Within r2SCAN+rVV10, the TiN(100) surface carrying 1.4 adsorbed hydrogen atoms per nm², with no adsorbates beforehand (0.71 nm² surface cell) (remark: from a provisional projection) is found to have an ICOHP(H-Ti), mean for added H bonded to 1 Ti of -3.38 eV and an ICOBI-derived mean bond order of H–Ti bonds formed by added H having 1 Ti in the first coordination shell of 0.71.